Computed values

When the band of the bend of OH bonded to Si and Zr (one mode per cell) at the reacting site after the step Zr-O-H* + HfCl4 → Zr-O-HfCl3* + HCl (earlier: ZrCl4 binds at O-H and loses Cl as HCl, then H2O replaces the grafted group's Cl with OH, releasing HCl (three times)) on α-cristobalite SiO2(101) with 4.9 single silanols per nm² (1.6 nm² cell) is calculated with r2SCAN+rVV10 (remark: such values missed their lab check in r2SCAN+rVV10; the product may have lower forms), the harmonic normal-mode frequency is 1099 1/cm.